Calculated properties

compound; symmetry; case; functional; result
V₅Ru₃; No. 123; +0.75% biaxial strain in the (001) plane; rev-vdW-DF2; density of electronic states g(E) within roughly 0.2 eV on either side of the Fermi level 1.117 states/eV per atom
1T-titanium(IV) sulfide; -; +4.5% shear strain between [1-100] and [11-20]; DFT-LDA; "density of electronic states g(E) within roughly 0.2 eV on either side of the Fermi level 0.187 states/eV per atom; average electron speed at the Fermi level 2.949 10⁵ m/s; energy relative to the unstrained structure 6.902 meV per atom; shearing stress (τ) 2.811 GPa"
InAl₃BAs₅; No. 160; -; DFT (PBEsol); computed band gap E_g 0.00 eV
Cd₃STe₂; No. 44; on the lattice of Hg3STe2; DFT (PBEsol); "direction-averaged hole mass m_h (harmonic mean) 0.139 m_e; Hill-averaged shear modulus G_H 15.33 GPa; Young's modulus E in the Hill approximation 41.11 GPa; VRH Poisson's ratio 0.341; polycrystalline P-wave velocity 3.390 km s⁻¹"
W₂CrSe₄Te₂; No. 156; -0.75% biaxial strain in the (0001) plane; r2SCAN+rVV10; strain perpendicular to the (0001) plane 0.328 %
ZrWCoSi2; I-4m2; +1.5% biaxial strain in the (001) plane; DFT (PBEsol); magnetic moment per atom 0.19 Bohr magnetons per atom
Os₂Ir; No. 12; -; DFT (PBEsol); "crystal density 22.72 g/cc; nearest-neighbor distance averaged over all atoms 2.673 Å; a 8.959 Å; unit-cell parameter b 2.699 Å; lattice parameter c 7.653 Å; conventional unit cell angle β 115.2 °"
EuZnGa2; Cmcm; -; DFT (PBEsol); volume per atom 19.1 Å³ per atom